Computed values

| Crystal | Case | Functional | Remark | Core-level Co 2p3/2 binding energy (from the Fermi level, calibrated to one measured line) [eV] |
|---|---|---|---|---|
| adsorbate-free Co (0001) facet | surface Co atom (bonded to 9 Co, and to O of the adsorbate; 0.1 Å below the adsorbate-free surface's top heavy atom; one of 2 alike) beside intact adsorbed MoOCl4, 1.19 nm⁻² coverage | r2SCAN ΔSCF on r2SCAN+rVV10 geometries | its lab check passed, but had no case like this; its calibration, in a metal, may not carry over; at best metastable, as a reacted form is lower; about the mean of a spin-split line | 778.38 |